Simulation summary

In experiments on SrTiO3 (Pm-3m), the band gap is 3.2 eV (bulk).
Task: estimate the HSEsol result for SrTiO$_3$ (P4mm).
Answer: calculated band gap 3.26 eV

Task: estimate the DFT (LDA) result for InAlPAs (Pmm2).
Answer: calculated band gap 0.80 eV

Q: What does WC give for TaNbC$_2$ (P$\bar{3}$m1)?
A: The calculated band gap is 0.00 eV.

Q: What does PBE+D3(BJ) give for Cd3SSeTe (P1) (71% unlike-species pairs, Cm ordering)?
A: The calculated band gap is 0.60 eV.

Task: estimate the DFT-PBEsol result for CaF2-type NiSi$_2$ (uniaxial [001] strain of +3.6%).
Answer: calculated band gap 0.00 eV

Q: What does HSE06@PBE give for Al$_2$AsSb (R3m) (uniaxial [0001] strain of -4.5%)?
A: The calculated band gap is 0.93 eV.

Q: What does DFT (LDA) give for NaSi$_2$N$_3$ (Cmc2$_1$) (+3.38% shear, axes [100] and [001])?
A: The calculated band gap is 4.48 eV.

Task: estimate the GW (G0W0@PBEsol) result for ScGaAl2N4 (P3m1) (+1.5% biaxial strain in the (0001) plane, other dimensions held).
Answer: calculated band gap 4.22 eV

Task: estimate the DFT-PBEsol result for Y2Sc2AlInN6 (P2/m) (-3% biaxial strain in the (001) plane).
Answer: calculated band gap 0.44 eV

Task: estimate the PW91 result for an atomically thin sheet of Ba$_3$SnO$_4$ (uniaxial ε = +1% along the shortest lattice translation).
Answer: calculated band gap 0.90 eV

Task: estimate the DFT-PBEsol result for InAlO3 (P63/mmc) (at 1.5 GPa).
Answer: calculated band gap 2.32 eV

Task: estimate the PBE0 result for CuAlCr4S8 (F-43m).
Answer: calculated band gap 2.28 eV